Computed values

r2SCAN+rVV10 run on HfF4(100) with a single HfF4 unit added, reaction Hf* + 4 F* + 4 Hhfac(g) → Hf(hfac)4(g) + 4 HF(g) at the added Hf atom (originally bonded to 6 F), 1.52 nm² cell (remark: this method missed its lab check on which materials etch) finished: net reaction energy per atom removed = 1.39 eV
ωB97M-V//r2SCAN+rVV10 run on amorphous Al2O3 with 7.2 F per nm², reaction Al* + 3 F* + 2 HI(g) → Al vacancy + AlFI2(g) + 2 HF(g) at a top Al atom (originally bonded to 2 O and 2 F), 1.11 nm² cell (remark: r2SCAN+rVV10 missed its lab check on which materials etch; one patch of a glass that a learned potential made; the surface is metastable, as it has a lower form) finished: net reaction energy per atom removed = 3.81 eV
r2SCAN+rVV10 run on amorphous AlF3, reaction Al* + 3 F* + 2 SiBr4(g) → Al vacancy + AlFBr2(g) + 2 SiFBr3(g) at a top Al atom (originally bonded to 5 F), 1.39 nm² cell (remark: this method missed its lab check on which materials etch; one site of one small amorphous model) finished: net reaction energy per atom removed = 3.73 eV